Simulation summary

Formula; Space group; Case; Method; Remark; Surface energy per unit area [J m⁻²]
tetragonal CsK2AsO4; I-42m, #121; (100) face, film thickness 9.6 Å; SevenNet-l3i5 (machine-learned potential); -; 0.33
tetragonal Sc5RhAu4; P4/mmm, #123; (110) face, film thickness 7.0 Å; r²SCAN; -; 1.24
tetragonal Y3Ag2In; P4/mmm, #123; (101) face, film thickness 10.3 Å; LDA; doubtful: it includes the strain energy of another functional's geometry; 1.41
orthorhombic Al5P3Sb2; Imm2, #44; (100) face, film thickness 4.1 Å; r²SCAN; -; 0.63
tetragonal VPdAu; I4mm, #107; (110) face, film thickness 9.7 Å; LDA; doubtful: it includes the strain energy of another functional's geometry; 2.09
tetragonal TiNb; P4/mmm, #123; (110) face, film thickness 9.7 Å; PBEsol; -; 2.18
Hf4NbC5; I4/m; (100) surface, 7.2 Å film; r²SCAN; -; 2.60
CaMnF6; C2/m; (100) surface, 11.7 Å film; optPBE-vdW; doubtful: it includes the strain energy of another functional's geometry; 0.40